Zn_Al near the a-Al2O3/a-InGa3Zn2O8 interface, 5.2 Å into the amorphous Al2O3 from interface 1, at a site bonded to 6 O by HISS (remark: one site in one model; the same calculation in HSE06 missed its lab check) => thermodynamic transition level ε(0/-1) relative to the valence band maximum of amorphous InGa3Zn2O8 1.90 eV